Simulation summary

At the DFT-r2SCAN level, Ag₅Pt (P6̄2m) shows a N(E_F) with SOC of 0.29 per eV per atom. At the DFT-r2SCAN level, Mg4Pt2Ag3 (C2/m) shows a N(E_F) with SOC of 0.32 per eV per atom. According to DFT-r2SCAN, Sn₃PdIrRhLa₃ (P6̄) has a N(E_F) with SOC of 0.54 per eV per atom. According to r2SCAN+rVV10, Te (Pnnm) has a N(E_F) with SOC of 0.43 per eV per atom. According to DFT-r2SCAN, AuPd₂Mg₃Sc₃ (P6̄2m) has a N(E_F) with SOC of 0.81 per eV per atom. At the DFT-r2SCAN level, AlPt₃La₂Ge₄ (P4̄m2) shows a N(E_F) with SOC of 0.33 per eV per atom. At the DFT-r2SCAN level, Ni₉WGe₂ (P4/mmm) shows a N(E_F) with SOC of 0.74 per eV per atom. At the DFT-r2SCAN level, La2YSnO (P4/mmm) shows a N(E_F) with SOC of 0.74 per eV per atom. At the DFT-r2SCAN level, In₂Mg₆Ac (P4/mmm) shows a N(E_F) with SOC of 0.34 per eV per atom. At the DFT-r2SCAN level, Mg8In3Bi2 (Cmmm) shows a N(E_F) with SOC of 0.32 per eV per atom. According to DFT-r2SCAN, EuMgCdTl (F-43m) has a N(E_F) with SOC of 0.45 per eV per atom. According to DFT-r2SCAN, Y2NiSn4 (Amm2) has a N(E_F) with SOC of 0.37 per eV per atom. According to DFT-r2SCAN, Y2AgSn (Amm2) has a N(E_F) with SOC of 0.50 per eV per atom. According to DFT-r2SCAN, TaNbMoMn (F-43m) has a N(E_F) with SOC of 0.38 per eV per atom. At the r2SCAN+rVV10 level, Ca2LaInTe4 (P2/m) shows a N(E_F) with SOC of 0.04 per eV per atom. According to DFT-r2SCAN, Ba2In4Ga3Bi (P-4m2) has a N(E_F) with SOC of 0.32 per eV per atom. At the DFT-r2SCAN level, PtLa₂Sr (R3̄m) shows a N(E_F) with SOC of 1.12 per eV per atom. At the DFT-r2SCAN level, Zn₄Au₃PtLa₂ (P4̄m2) shows a N(E_F) with SOC of 0.57 per eV per atom. According to DFT-r2SCAN, PtPdLa₂ (P2₁/m) has a N(E_F) with SOC of 0.70 per eV per atom. According to DFT-r2SCAN, Sn₂Al₃CuSc₃ (P6̄2m) has a N(E_F) with SOC of 0.46 per eV per atom. At the DFT-r2SCAN level, Au₃FeTi₈ (P4/mmm) shows a N(E_F) with SOC of 0.49 per eV per atom. According to DFT-r2SCAN, Au5Zn3In (P63/mcm) has a N(E_F) with SOC of 0.20 per eV per atom. According to DFT-r2SCAN, HfCo2Zn (P4/mmm) has a N(E_F) with SOC of 0.28 per eV per atom and an atomisation energy per atom including spin-orbit effects of 4.43 eV per atom. According to r2SCAN+rVV10, Bi₂InZnBa (C2/m) has a N(E_F) with SOC of 0.28 per eV per atom.